Simulation summary

TiAg8 (space group I4/mmm) was studied in HSEsol (remark: doubtful: the run may have ended in a false, metastable or unconverged electronic or spin state), where its magnetic moment equals 0.20 μ_B/atom.
Within r²SCAN+rVV10, Cs4RuO4 (space group C2/m) is found to have a magnetic moment of 0.22 μ_B/atom.
Within r²SCAN, Pb2HfRuO6 (space group I4/m) is found to have a magnetic moment of 0.20 μ_B/atom.
Within r²SCAN, a (010) thin film of CdNiF4 (thickness ≈ 10 Å, indexed as {110} in the underlying tetragonal cell, Cl substituted for the outermost F) is found to have a magnetic moment of 0.33 μ_B/atom.
Within HSE, the (0001) facet of CoNi3Cu2 (space group P-3m1) (slab thickness = 18.2 Å) is found to have a magnetic moment of 0.68 μ_B/atom.
Within GGA-PBEsol, the (111) facet of CrCo3 (space group Pm-3m) (slab thickness = 8.0 Å) (remark: doubtful) is found to have a magnetic moment of 0.34 μ_B/atom.
Within r²SCAN, Fe4CoPt (space group P2/m) is found to have a magnetic moment of 2.35 μ_B/atom.
Within SCAN+rVV10, the (110) facet of inverse Heusler Mn2CoSb (slab thickness = 6.3 Å) is found to have a magnetic moment of 2.21 μ_B/atom.